Calculated properties

clean Ru(0001), N atom (in C8H24N4Ta; bonded to 2 C and Ta; N-C 1.44 to 1.46 Å, N-Ta 2.05 Å) of reacted Ta(NMe2)5 (split into C8H24N4Ta (on Ru) and C2H6N (on Ru)), surface concentration Γ = 0.99 nm⁻² by PBEsol ΔSCF on r2SCAN+rVV10 geometries (remark: not checked against measurements; other products may be lower) => core-level N 1s binding-energy shift (relative to N bonded to 2 C and Ta in gaseous Ta(NMe2)5, a mean over 5 such atoms, after adding the adsorbate-free surface's work function) 0.29 eV
[Ag(C2O4)2(H2O)]³⁻ dissolved in water, tetrahedral, singlet, ligand bound by 3 carboxyl O; ligand, in any protonation state: oxalate by B3LYP-D4/C-PCM with 12 explicit outer waters => mean bond length from Ag to the ligand's carboxyl O 2.324 Å, mean bond length from Ag to water 2.727 Å, number of hydrogen bonds donated to the outer waters 1, number of hydrogen bonds accepted from the outer waters 10
bare Al(111), ordered monolayer of the alkyne C12H5F17 (R-C≡CH → RCC* + ½ H2, R = 1H,1H,2H,2H-perfluorodecyl), 3.63 molecules per nm², 1 per cell by rev-vdW-DF2 (remark: this kind of calculation missed its lab check) => monolayer thickness (from the uncoated surface's top atom to the molecules', not counting H) 16.4 Å
zinc-blende GaAs [F-43m], Si on Ga's site next to a vacancy of As, charge +1, spin 1/2, about Cs symmetry, nucleus: As with 1 Si at 2.39 Å and 3 Ga at 2.48 to 2.49 Å, 2.39 Å from the atom with the most spin, mean of 2 alike by HSE06 (remark: this charge is never the stable one) => quadrupole coupling eQVzz/h of ⁷⁵As 61.0 MHz, field-gradient asymmetry η 0.31, net spin on the atom (in its Voronoi cell) 0.053 electrons, net s spin on the atom (in its PAW sphere) 0.002 electrons, net p spin on the atom (in its PAW sphere) 0.024 electrons, net d spin on the atom (in its PAW sphere) 0.002 electrons
P on Si's site near the interface of SiO2 on Si0.75Ge0.25(001) strained to Si, distance to interface 1 = 1.1 Å, in a-SiO2, O coordination number 4 by HSE06 (remark: one site in one model; this method missed its lab check) => effective correlation energy U (charge 0) -1.65 eV
amorphous In-Ga-Zn-O (In:Ga:Zn = 1:3:6), O atom (bonded to 1 Ga and 3 Zn; 3.48 Å from the defect) at an O vacancy holding one H (charge -1; as H on metal; the missing O was bonded to 4 Zn; nearest metals Zn at 1.6 Å, Zn at 1.8 Å, Zn at 1.8 Å, Zn at 2.3 Å and Zn at 3.1 Å) by HSE06 on r2SCAN geometries (remark: such values missed their lab check; a learned potential made the glass; metals trap two of the electrons, and in HSE06 such forms are almost never as stable as charge +1; the sign means little, as η is near 1) => quadrupole coupling C_Q of ¹⁷O 1.87 MHz
3-atom rhodium cluster adsorbed on θ-TaN(0001) whose next N sites are all filled by NH, adsorption only, no surface reaction by PBEsol (remark: the same calculation in r2SCAN+rVV10 missed its lab check; an idealized termination) => energy of the heaped or upright form less the flat-lying form 2.89 eV
CH4 adsorbed on hydroxylated monoclinic ZrO2(-111), with 2.3 terminal OH, 2.3 bridging OH and 2.3 H2O per nm², not dissociated, surface concentration 0.75E14 cm-2 by r2SCAN+rVV10 => net Bader charge on the adsorbate 0.00 e, vacuum level shift on adsorption -0.09 eV
amorphous GeSe2, reaction Se-Se + H2S → Se-SH + H-Se of one molecule with one Se-Se bond, at one 2.34 Å bond picked for a low transition state, with the attacked Se bonded to 1 Se and 1 Ge, and the leaving Se to 1 Se and 1 Ge at an angle of 102° to the bond by r2SCAN on r2SCAN+rVV10 geometries (remark: the same calculation in r2SCAN+rVV10 missed its lab check on reaction energies; a learned potential made the glass) => reaction energy (from the free gas and the empty glass, negative if favourable) 0.97 eV
Al diffusion along the Σ13 (431)[-111] symmetric tilt grain boundary in fcc Cu by r2SCAN (remark: this method missed its lab check) => activation energy including any defect formation (along [-111]) 1.41 eV, activation energy including any defect formation (along [2-57]) 1.48 eV
amorphous In-Ga-Zn oxide (In:Ga:Zn = 3:2:1), O atom (bonded to 4 In; 3.20 Å from the defect) at an O vacancy (charge +2; the missing O was bonded to 4 In; nearest metals In at 2.3 Å, In at 2.5 Å, In at 2.6 Å, In at 2.9 Å and In at 3.2 Å) by r2SCAN (remark: not checked against measurements; a learned potential made the glass; without the cell's charged background, about 0.2 eV higher per unit of positive charge; with the core hole its sign may differ) => initial-state O 1s binding-energy shift (relative to its element's mean in the defect-free film) -0.04 eV, initial-state O 1s binding-energy shift (relative to the same atom without the defect) -0.04 eV
Ta [Im-3m], interstitial nitrogen diffusion by r2SCAN (remark: this method missed its lab check on diffusivities) => migration barrier for diffusion in three dimensions (without zero-point energy) 1.51 eV, migration barrier for diffusion in three dimensions (with zero-point energy) 1.48 eV